{"formula": "Cr1 S3 V1", "sg": "P21/m, monoclinic", "xc": "r²SCAN", "bulk modulus [GPa]": 71}
{"formula": "SrBe3O4", "sg": "P-62c", "xc": "r²SCAN", "bulk modulus [GPa]": 148}
{"formula": "La2 Ru1", "sg": "Pnma, orthorhombic", "xc": "r²SCAN", "bulk modulus [GPa]": 47}
{"formula": "Ag1 Hf4 Pt1", "sg": "P4/mmm, tetragonal", "xc": "r2SCAN+rVV10", "bulk modulus [GPa]": 143}